We ran HSE06 on Zr substituting for W in free-standing monolayer 2H-WS2 (remark: such sites, shapes and spins missed their lab check) and found that its distance from the Zr atom to its nearest neighbour, S (charge +1) is 2.52 Å, its Bader charge of the Zr atom (charge +1) is 1.94 e, its distance from the Zr atom to its nearest neighbour, S (charge 0) is 2.50 Å, its Bader charge of the Zr atom (charge 0) is 1.92 e, its net spin moment (charge -1) is 1 μB and its distance from the Zr atom to its nearest neighbour, S (charge -1) is 2.51 Å.